DFT results

oxygen vacancy (V_O) in the vicinity of the Si4O5N2/Si(001) interface, 1.5 Å from interface 1 on the amorphous Si4O5N2 side
functional: r2SCAN
remark: one site in one model; shallow levels aren't counted
equilibrium charge state for any Fermi level position in the Si gap: 0.00 e

Si dangling bond with O_3 back-bonding and an added F, near the SiO2-on-Si(110) interface of model 2, 3.5 Å from interface 1 on the amorphous SiO2 side
functional: HSE06
remark: one site in one model; shallow levels aren't counted; a lower structure may be missing
equilibrium charge state for any Fermi level position in the Si gap: 0.00 e

O_i near the interfaces of Hf0.5Zr0.5O2 with a SiO2 interlayer on Si(001), 0.6 Å into the Si from interface 1, the upper (001) face of Si against SiO2, bonded to 2 Si at charge 0
functional: r2SCAN
remark: one site in one model; shallow levels aren't counted; the defect moves or rebonds away from this site
equilibrium charge state for any Fermi level position in the Si gap: 0.00 e

interstitial O near the interface of HfO2/SiO2 on Si(110), 0.0 Å into the amorphous SiO2 from interface 1, the upper (110) face of Si against SiO2, bonded to 2 Si at charge +2, bonded to 2 Si at charge 0
functional: HISS
remark: one site in one model; shallow levels aren't counted
equilibrium charge state for any Fermi level position in the Si gap: 0.00 e

O_i in the interfacial region of Si2N2O on Si(001), 3.8 Å into the Si from interface 2, bonded to 2 Si at charge 0
functional: HISS
remark: one site in one model; shallow levels aren't counted
equilibrium charge state for any Fermi level position in the Si gap: 0.00 e

missing oxygen atom with 2 added fluorine atoms near the Si(001)/Al2O3 interface, a-Al2O3 region, 0.2 Å from interface 1 (top face of Si(001) facing Al2O3)
functional: HISS
remark: one site in one model; shallow levels aren't counted
equilibrium charge state for any Fermi level position in the Si gap: 0.00 e

substitutional N on the Si site with added H near the HfO2/Si(001) interface, 1.8 Å beneath the top (001) surface of Si in contact with HfO2, interface 1
functional: HISS
remark: one site in one model; shallow levels aren't counted; includes a wider rearrangement of the stack; its depth differs with its charge
equilibrium charge state for any Fermi level position in the Si gap: 0.00 e